InP/In0.6875Al0.3125P on InP(001) by HSE06+SOC => electron barrier from the first layer into the second 0.416 eV, hole barrier from the first layer into the second 0.034 eV, calculated first layer's gap 1.384 eV, calculated second layer's gap 1.835 eV
palladium silicide in contact with cadmium telluride (110) by r2SCAN => interface energy 0.81 J/m²
tungsten disilicide in contact with silicon (110), with segregated Ga by r2SCAN => interface energy 1.58 J/m²
hexagonal ruthenium (0001)/MAX-phase Ti<sub>2</sub>AlN (0001) junction by r²SCAN+rVV10 => work of separation 5.96 J/m², shortest distance across 2.45 Å, contact potential 0.41 eV